First-principles data

Calculations on MgB (magnesium boride) (R-3m) with DFT-LDA yield a volume of 12 Å³ per atom.